Simulation summary

Within MS2, GaNa3I4 (I4/mmm) (remark: doubtful: it includes the strain energy of another functional's geometry) is found to have a formation energy of -1.15 eV/atom.

Zn2Cd2MgO5 (P1) (P1 order) was studied in r2SCAN-L (remark: doubtful: it includes the strain energy of another functional's geometry), where its formation energy equals -1.64 eV/atom.